PBEsol on HSE06 geometries run on 2H-aluminium nitride, Be_Al-B_Al complex, charge 0, spin 1/2, about C1 symmetry, nucleus: Be with 3 N at 1.70 to 1.71 Å, part of the defect, 2.74 Å from the atom with the most spin finished: isotropic ⁹Be HFCC a_iso = -0.27 MHz, dipolar hyperfine coupling constant T of ⁹Be (A∥ = a_iso + 2T) = -0.42 MHz, beryllium-9 nuclear quadrupole coupling constant (NQCC) = 2.02 MHz, spin-up minus spin-down electron count in the atom's Voronoi cell = 0.008 electrons
HSE06 run on beta-gallia, Mg_Ga-Be_Ga complex, charge -1, spin 1/2, on the Ga site with 4 O at a mean 1.84 Å and the Ga site with 6 O at a mean 2.00 Å, about C1 symmetry, nucleus: Be with 4 O at 1.63 to 1.73 Å, part of the defect, 1.73 Å from the atom with the most spin finished: isotropic ⁹Be HFCC a_iso = 3.50 MHz, dipolar hyperfine coupling constant T of ⁹Be (A∥ = a_iso + 2T) = -1.29 MHz, beryllium-9 nuclear quadrupole coupling constant (NQCC) = 0.76 MHz, asymmetry parameter of the electric-field-gradient (EFG) tensor = 0.29, spin-up minus spin-down electron count in the atom's Voronoi cell = -0.009 electrons, integrated s spin density inside the atomic PAW sphere = -0.003 electrons
DD-PBE0 on HSE06 geometries run on 4H-carborundum, Be_Si-B_Si complex, 4H polytype, charge 0, spin 1/2, on the hexagonal site of Si and the hexagonal site of Si, about C1 symmetry, nucleus: Be with 3 C at 1.77 to 1.82 Å, part of the defect, 1.82 Å from the atom with the most spin (remark: the cell is far too small for this state) finished: isotropic ⁹Be HFCC a_iso = 1.16 MHz, dipolar hyperfine coupling constant T of ⁹Be (A∥ = a_iso + 2T) = -0.59 MHz, beryllium-9 nuclear quadrupole coupling constant (NQCC) = 2.09 MHz, spin-up minus spin-down electron count in the atom's Voronoi cell = 0.016 electrons
r²SCAN on HSE06 geometries run on α-gallium(III) nitride, Be_Ga-Be_Ga complex, charge -1, spin 1/2, about Cs symmetry, nucleus: Be with 3 N at 1.70 to 1.72 Å, part of the defect, 2.71 Å from the atom with the most spin finished: isotropic ⁹Be HFCC a_iso = 1.81 MHz, dipolar hyperfine coupling constant T of ⁹Be (A∥ = a_iso + 2T) = -0.54 MHz, beryllium-9 nuclear quadrupole coupling constant (NQCC) = 2.04 MHz, spin-up minus spin-down electron count in the atom's Voronoi cell = 0.008 electrons
r²SCAN on HSE06 geometries run on diamond (carbon), Be_C, charge +1, spin 3/2, about Td symmetry, nucleus: Be with 4 C at 1.69 to 1.70 Å, part of the defect and with the most spin finished: isotropic ⁹Be HFCC a_iso = 2.94 MHz, dipolar hyperfine coupling constant T of ⁹Be (A∥ = a_iso + 2T) = 0.00 MHz, beryllium-9 nuclear quadrupole coupling constant (NQCC) = 0.00 MHz, spin-up minus spin-down electron count in the atom's Voronoi cell = 0.263 electrons